DFT results

Within r2SCAN+rVV10, La$_6$Sb$_2$Se$_3$S [C2/m] is found to have a states at Fermi level with spin-orbit coupling of 0.42 per eV per atom.
ScTi2TaC4 [I4/mmm] was studied in r2SCAN, where its states at Fermi level with spin-orbit coupling equals 0.13 per eV per atom and its cohesive energy with spin-orbit coupling equals 7.27 eV/atom.
Within r2SCAN, In$_2$TiHf$_9$ [P4/mmm] is found to have a states at Fermi level with spin-orbit coupling of 0.91 per eV per atom.
Within r2SCAN, Am$_2$CuRbS$_4$ [Cmcm] is found to have a states at Fermi level with spin-orbit coupling of 0.81 per eV per atom.